DFT results

a rearranged form of bare β-Si3N4(0001), after replacing 4.0 N per nm² by 3 F each, 1.50 nm² cell
functional: r2SCAN+rVV10
remark: a rebuilt layer, which a real surface needn't reach
mean net atomic charge (Bader) before modification, surface Si that gains 1 added F neighbours: 3.13 e
mean Bader charge of surface Si bonded to 1 added F, after modification: 3.26 e
pre-modification average Si–N back-bond distance (bonds that remain unbroken) at surface Si sites that bind 1 added F: 1.747 Å
avg. Si-N back bond length, modified surface, intact bonds, surface Si with 1 added F: 1.717 Å

S-adsorbed RuAl(110) (θ = 12.0 S/nm², initially adsorbate-free surface), 1.00 nm² cell
functional: r2SCAN+rVV10
remark: a rebuilt layer, which a real surface needn't reach; r2SCAN+rVV10's magnetism here may be an artefact
mean q_Bader(Al) before modification, lifted surface Al bonded to 3 added S atoms: 1.72 e
Bader charge after modification (mean), lifted surface Al bonded to 3 added S: 2.25 e
Al–Ru bond length before modification, averaged over the intact back bonds of raised surface Al bonded to 3 added S: 2.578 Å
average length of the remaining back bonds to Ru on the modified surface, for lifted surface Al binding 3 added S: 2.646 Å